Crystal; System; Functional; Remark; Result
amorphous HfO2 with 6.7 OH per nm²; "reaction [C5H9O2]* + HfCp(NMe2)3 → NMe2* + [C5H9O2]Hf(C5H5)(NMe2)2* (HfCp(NMe2)3 = (cyclopentadienyl)tris(dimethylamido)hafnium) at a full inhibitor layer of pivalic acid (bound by tBuCOOH + OH* → C5H9O2* + H2O; 3.3 per nm²), less one molecule per cell,, 1.19 nm² cell"; optB88-vdW//r²SCAN+rVV10; "not checked against measurements; an unconfirmed saddle; one patch of a glass that a learned potential made"; "energy of the transition state with respect to the separated reactants 0.59 eV; ETS − EIS, with the adsorbed state as initial state (IS) 2.00 eV"
non-crystalline SiO₂ with 4.1 surface OH groups per square nanometer; "reaction [C4H10O2Si]H* + HfCp(NMe2)3 → [C4H10O2Si]Hf(C5H5)(NMe2)2* + HNMe2 (HfCp(NMe2)3 = (cyclopentadienyl)tris(dimethylamido)hafnium) at a full inhibitor layer of butyltrihydroxysilane (bound by Si(nBu)(OH)3 + H* → SiC4H11O2* + H2O; 2.8 per nm²), cell footprint 1.45 nm²"; rev-vdW-DF2//r²SCAN+rVV10; "not checked against measurements; from a constrained structure, not a true saddle; one patch of a glass that a learned potential made; the slab has a lower form; the true top may be higher"; "energy of the transition state with respect to the separated reactants -0.27 eV; ETS − EIS, with the adsorbed state as initial state (IS) 0.61 eV"
non-crystalline Al₂O₃ with 7.2 surface OH groups per square nanometer; "reaction Mo(CO)6 → Mo(CO)5* + CO at a full inhibitor layer of bis(dimethylamino)dimethylsilane (bound by SiMe2(NMe2)2 + H* → SiC4H12N* + C2H7N; 1.8 per nm²), less one molecule per cell,, cell footprint 1.11 nm²"; rev-vdW-DF2//r²SCAN+rVV10; "not checked against measurements; an unconfirmed saddle; one patch of a glass that a learned potential made; the slab has a lower form"; "energy of the transition state with respect to the separated reactants 0.48 eV; ETS − EIS, with the adsorbed state as initial state (IS) 1.12 eV"
Cu(111) (clean surface); "reaction [CH2O3S]H* + RuO4 → [CH2O3S]ORuO2(OH)* at a full inhibitor layer of methanesulfonic acid (bound by MeSO3H → CH3SO3* + ½ H2; 5.4 per nm²), cell footprint 1.48 nm²"; r²SCAN+rVV10; "not checked against measurements; an unconfirmed saddle; the reference layer relaxed to a lower form"; energy of the transition state with respect to the separated reactants 0.74 eV
vitreous CaMgSi₂O₆; reaction Mg-O + H2O → Mg-OH + H-O of one molecule with one Mg-O bond, at one 1.91 Å bond picked as typical, with the attacked Mg bonded to 4 O, and the leaving O to 1 Si, 1 Mg and 1 Ca at angles of 98° and 142° to the bond; PBE0-D3(BJ) on r²SCAN+rVV10 geometries; "barely checked against measurements; a learned potential made the glass; other bonds change too; probably about 0.2 eV too low, to judge by coupled cluster on molecules; the search is unsure in glasses with a metal; the attacked bond doesn't fully break"; energy of the transition state with respect to the separated reactants (free molecule and glass) 1.13 eV
clean TiN(100) surface; "reaction [C2H6N]* + Ru(chd)(CO)3 → [C2H6N]Ru(chd)(CO)2* + CO (Ru(chd)(CO)3 = tricarbonyl(1,3-cyclohexadiene)ruthenium) at a full inhibitor layer of bis(dimethylamino)dimethylsilane (bound by SiMe2(NMe2)2 → SiC4H12N* + C2H6N*; 1.1 per nm²), less one molecule per cell,, cell footprint 1.78 nm²"; optB88-vdW//r²SCAN+rVV10; "not checked against measurements; from a constrained structure, not a true saddle"; "energy of the transition state with respect to the separated reactants 1.01 eV; ETS − EIS, with the adsorbed state as initial state (IS) 2.14 eV"
non-crystalline TiO₂ with 4.1 surface OH groups per square nanometer; "reaction Ru(tmm)(CO)3 → Ru(tmm)(CO)2* + CO (Ru(tmm)(CO)3 = tricarbonyl(trimethylenemethane)ruthenium) at a full inhibitor layer of pyridine (bound by pyridine + H* → C5H6N*; 1.4 per nm²), less one molecule per cell,, cell footprint 1.46 nm²"; r²SCAN+rVV10; "not checked against measurements; an unconfirmed saddle; one patch of a glass that a learned potential made"; "energy of the transition state with respect to the separated reactants 1.08 eV; ETS − EIS, with the adsorbed state as initial state (IS) 1.77 eV; increase in TS energy caused by the inhibitor, relative to the uninhibited surface, each at its best site 0.10 eV"
Ru(0001) (clean surface); "reaction TiCl4 → TiCl3* + Cl* at a full inhibitor layer of acetylacetone (enol) (bound by Hacac → C5H7O2* + ½ H2; 2.5 per nm²), less one molecule per cell,, cell footprint 1.57 nm²"; optB88-vdW//r²SCAN+rVV10; "not checked against measurements; from a constrained structure, not a true saddle; other bonds change too"; "energy of the transition state with respect to the separated reactants -1.85 eV; increase in TS energy caused by the inhibitor, relative to the uninhibited surface, each at its best site 0.82 eV"
a-Si₃N₄ slab terminated by NH₂ (4.3 nm⁻²) and NH (4.3 nm⁻²); "reaction N-H* + HfCp(NMe2)3 → N-Hf(C5H5)(NMe2)2* + HNMe2 (HfCp(NMe2)3 = (cyclopentadienyl)tris(dimethylamido)hafnium) at a full inhibitor layer of 1,2,4-triazole (bound by triazole + NH2* → C2H2N3* + NH3; 3.4 per nm²), cell footprint 1.16 nm²"; r²SCAN+rVV10; "not checked against measurements; an unconfirmed saddle; its edge-sharing tetrahedra may be unusually reactive; one patch of a glass that a learned potential made; the slab has a lower form"; "energy of the transition state with respect to the separated reactants -0.24 eV; ETS − EIS, with the adsorbed state as initial state (IS) 0.62 eV; increase in TS energy caused by the inhibitor, relative to the uninhibited surface, each at its best site 0.24 eV"
non-crystalline Ta₂O₅ with 4.7 surface OH groups per square nanometer; reaction Hf(OiPr)4 → Hf(OiPr)3* + OiPr* (Hf(OiPr)4 = tetraisopropoxohafnium), cell footprint 1.27 nm²; optB88-vdW//r²SCAN+rVV10; "r2SCAN+rVV10 missed its lab check on barriers; crowded by its periodic images; one patch of a glass that a learned potential made; the saddle may be that of another motion; the slab has a lower form"; energy of the transition state with respect to the separated reactants -2.13 eV
Cu₂O(100) with 5.6×10¹⁴ cm⁻² bridging OH (copper native oxide model); "reaction Hf(NMe2)4 → Hf(NMe2)3* + NMe2* (Hf(NMe2)4 = tetrakis(dimethylamido)hafnium) at a full inhibitor layer of butylphosphonic acid (bound by BuPO3H2 + OH* → PC4H10O3* + H2O; 5.6 per nm²), less one molecule per cell,, cell footprint 1.43 nm²"; optB88-vdW//r²SCAN+rVV10; "not checked against measurements; from a constrained structure, not a true saddle; the reference layer relaxed to a lower form"; "energy of the transition state with respect to the separated reactants 7.31 eV; ETS − EIS, with the adsorbed state as initial state (IS) 8.31 eV"
Ru(0001) surface covered by disordered RuO₂ with 3.8 OH/nm² (Ru native-oxide model); "reaction [C6H5N]H* + Hf(NMe2)4 → [C6H5N]Hf(NMe2)3* + HNMe2 (Hf(NMe2)4 = tetrakis(dimethylamido)hafnium) at a full inhibitor layer of aniline (bound by aniline + OH* → C6H6N* + H2O; 3.8 per nm²), less one molecule per cell,, cell footprint 1.57 nm²"; r²SCAN+rVV10; "not checked against measurements; its electronic state is in doubt; one patch of a glass that a learned potential made"; "energy of the transition state with respect to the separated reactants -0.36 eV; ETS − EIS, with the adsorbed state as initial state (IS) 0.66 eV; ΔE_rxn (separated reactants → adsorbed products) -1.56 eV; reaction energy including product desorption, relative to the separated reactants -1.35 eV"
hydroxylated monoclinic ZrO₂(1̄11) facet bearing 4.5 bridging OH groups per square nanometer; "reaction O-H* + MoO2Cl2 → O-MoO2Cl* + HCl at a full inhibitor layer of aniline (bound by aniline + OH* → C6H6N* + H2O; 2.3 per nm²), cell footprint 1.33 nm²"; HSE06-D3(BJ)//r²SCAN+rVV10; "not checked against measurements; from a constrained structure, not a true saddle; the products lie above the transition state"; "energy of the transition state with respect to the separated reactants -0.71 eV; increase in TS energy caused by the inhibitor, relative to the uninhibited surface, each at its best site 1.62 eV"
W(110) (clean surface); "reaction [C5H4N]* + HfCp(NMe2)3 → NMe2* + [C5H4N]Hf(C5H5)(NMe2)2* (HfCp(NMe2)3 = (cyclopentadienyl)tris(dimethylamido)hafnium) at a full inhibitor layer of pyridine (bound by pyridine → C5H4N* + ½ H2; 4.7 per nm²), cell footprint 1.48 nm²"; optB88-vdW//r²SCAN+rVV10; "not checked against measurements; from a constrained structure, not a true saddle"; "energy of the transition state with respect to the separated reactants 5.59 eV; ETS − EIS, with the adsorbed state as initial state (IS) 6.47 eV"
vitreous Al₃O₃N; reaction Al-O + H2O → Al-OH + H-O of one molecule with one Al-O bond, site-averaged over 2 representative bonds; r²SCAN+rVV10; "barely checked against measurements; a learned potential made the glass; probably about 0.2 eV too low, to judge by coupled cluster on molecules; the search is unsure in glasses with a metal; many such bonds gave no path; the molecule may have easier ways to react; at some sites the attacked bond doesn't fully break; at some sites it includes a lasting rearrangement of the glass"; energy of the transition state with respect to the separated reactants (free molecule and glass) 1.57 eV